formula, symmetry, system, theory, remark, result
Pt2CuAl2, P4/mbm, "iron incorporated on the platinum sublattice, 1 of 12 replaced", PBEsol, -, "near-Fermi-level density of states (DOS, window half-width ≈ 0.4 eV) 0.284 states/eV per atom"
A15 Nb3Si, Pm-3n, "lithium incorporated on the niobium sublattice, 1 of 24 replaced", HSE06, -, "near-Fermi-level density of states (DOS, window half-width ≈ 0.4 eV) 0.706 states/eV per atom"
Mn3Si, Fm-3m, "Fe substituting for Si, 1 in 8", PBEsol, doubtful, "near-Fermi-level density of states (DOS, window half-width ≈ 0.4 eV) 1.036 states/eV per atom; spin polarisation in the vicinity of the Fermi level 61.14 %; M_tot per cell 12.38 Bohr magnetons; largest local magnetic moment (spin contribution) 2.250 Bohr magnetons"
Fe6GaGe, Amm2, -, MS-B86bl, -, "near-Fermi-level density of states (DOS, window half-width ≈ 0.4 eV) 0.602 states/eV per atom; spin polarisation in the vicinity of the Fermi level -17.78 %; largest local magnetic moment (spin contribution) 2.285 Bohr magnetons"
Hf8C3N3S2, P-3m1, -, MS1, -, "near-Fermi-level density of states (DOS, window half-width ≈ 0.4 eV) 0.278 states/eV per atom"
Pt2Cu, P-1, "neutral platinum-site vacancy (site 2 of 4), 36-site supercell", HISS, -, "near-Fermi-level density of states (DOS, window half-width ≈ 0.4 eV) 0.490 states/eV per atom"
CaCu4Zn2, I4/mmm, -, optB88-vdW, -, "near-Fermi-level density of states (DOS, window half-width ≈ 0.4 eV) 0.357 states/eV per atom"
NbCo2Al3, P4/mmm, "neutral Co vacancy, 24-atom cell", BLYP, -, "near-Fermi-level density of states (DOS, window half-width ≈ 0.4 eV) 0.529 states/eV per atom"
SrRh6GeAs3, P-6m2, "antimony incorporated on the arsenic sublattice, 1 of 9 replaced", r2SCAN+SOC, -, "near-Fermi-level density of states (DOS, window half-width ≈ 0.4 eV) 0.451 states/eV per atom"
Zr5In2Sn, I4/mcm, -, LDA, -, "near-Fermi-level density of states (DOS, window half-width ≈ 0.4 eV) 1.174 states/eV per atom"
tetragonal SrCuO2, -, "gadolinium incorporated on the strontium sublattice, 1 of 8 replaced", PBEsol, -, "near-Fermi-level density of states (DOS, window half-width ≈ 0.4 eV) 0.160 states/eV per atom; spin polarisation in the vicinity of the Fermi level 0.48 %; M_tot per cell 6.997 Bohr magnetons; largest local magnetic moment (spin contribution) 6.877 Bohr magnetons"
famatinite-type Cu3SbSe4, -, "zirconium incorporated on the antimony sublattice, 1 of 4 replaced", HSE06, -, "near-Fermi-level density of states (DOS, window half-width ≈ 0.4 eV) 0.298 states/eV per atom"